* orthorhombic Cu2 S3 Si1 (Imm2): r2SCAN+rVV10 ρ 4.03 g cm⁻³, energy above the convex hull of competing phases 14 meV per atom, cohesive energy of the solid 4.26 eV atom⁻¹ [experiment: Cu2 S3 Si1 (wurtzite, P63mc): density = 3.81 g/cm³ (high-temperature modification)]
* Ni2Ge3O8 (C2/m): DFT-HSE06 ΔE_f -1.60 eV atom⁻¹
* orthorhombic Al1 Pd4 Sb1 (Pnma): DFT-r2SCAN bulk modulus K 147 GPa
* tetragonal Ge1 H1 La1 Ru1 (P4/nmm): DFT-r2SCAN cell volume per atom 17.3 Å3/atom
* tetragonal Al1 Cu2 In1 Se4 (101) (I-4): HSE06, as a correction to r2SCAN+rVV10 ionization energy of the lowest-energy surface (HSE06) 5.79 eV, HSE06 electron affinity 4.29 eV
* monoclinic Ba2 Nb2 O7 (C2/m): DFT-r2SCAN ΔE_f -3.08 eV atom⁻¹
* monoclinic B2 C4 Hf4 N2 Zr3 (C2/m), no spin: DFT-r2SCAN theoretical band-gap energy 0.00 eV
* monoclinic Al2 Ca1 O4 (P21/m): r2SCAN for the defects, against the other code's G0W0 band edges p-type doping limit above the G0W0 VBM 1.86 eV, n-type dopability limit E_C − E_F (E_C from one-shot GW) 1.50 eV
* Sr23PtNb4O32 (Amm2): DFT-r2SCAN maximum local magnetic moment 0.40 μ_B, μ_0M_s 0.02 T
* rhombohedral In1 Sb1 Te3 (R3m): HSE06 with spin-orbit coupling theoretical band-gap energy 0.13 eV
* tetragonal Ge1 Pb3 Te4 (110) (P4/mmm): r2SCAN+rVV10 ionization potential 4.72 eV
* rhombohedral In1 Sc1 Te3 (10-17) (R3m): r2SCAN+rVV10 surface formation energy 0.52 J m-2